Computed values

According to MACE-MPA-0 (machine-learned potential), K2TaI6 (Fm-3m) has a lowest optical phonon at the zone centre (negative if imaginary) of -28.75 cm⁻¹. At the PET-OMat-S (machine-learned potential) level, K4CdAsP (R3m) shows a volume of 38.2 Å³ per atom. According to r2SCAN meta-GGA, Mg2Au2Ga (Fdd2) has a density of 9.201 g/cm³, a mean distance to the nearest neighbour of 2.681 Å, a lattice constant a of 9.570 Å, a lattice constant b of 14.21 Å, a lattice constant c of 5.440 Å and a shortest distance from Au to another atom of 2.582 Å. At the optB88-vdW level, Zr4Ni5Pt3Sn4 (P-43m) shows a density of states within about 0.4 eV of the Fermi level of 0.586 states/eV per atom. According to PET-OMat-S+D3(BJ) (machine-learned potential), Bi5SbS4Te5 (P3m1) has a volume of 29.6 Å³ per atom. At the DFT-LDA level, MgMnF6 (Fm-3m) (spins up-down-up-down) shows a net moment of 0.00 μB per atom. According to DFT (PBEsol), SrCa3Po4 (Pm-3m) (under biaxial strain of +1% in the (110) plane) has a mean electron mass of 0.33 electron masses. According to DFT (PBEsol), Mn2InAl (P4/mmm) (remark: without LO-TO splitting) has a top optical phonon of 332 cm⁻¹. According to r2SCAN meta-GGA, InSeO3H (P-1) has a median energy of the optical transitions of 7.637 eV. At the rVV10 level, C4H12Br4FeAs (F-43m) (at 3 GPa) shows a volume of 12.6 Å³ per atom. At the rMS-RPBEl level, TiTa2S2Se4 (P3m1) shows a reflectance at 589 nm of 25.77 %, a refractive index at 589 nm of 2.942, an extinction coefficient at 589 nm of 0.560, a refractive index at 193 nm of 1.783 and an extinction coefficient at 193 nm of 2.030. At the HSE06 hybrid DFT level, BeCdHgSe3 (P3m1) (at the lattice parameters of BeCdHgS3) shows a theoretical band gap of 1.52 eV. According to rVV10, C8H6Se2 (P2_1/c) (under 3 GPa) has a lowest optical phonon at the zone centre (negative if imaginary) of 46.81 cm⁻¹. At the HSE06 hybrid DFT level, Pt7Pd2 (P-62m) shows an energy of formation of 0.09 eV per atom. At the mBJ level, CdHgZn3Se5 (Imm2) shows a mean electron mass of 0.17 electron masses. According to HSE06 hybrid DFT, HfNi7 (P-6m2) (remark: doubtful: the cell isn't fully relaxed) has an energy of formation of -0.13 eV per atom.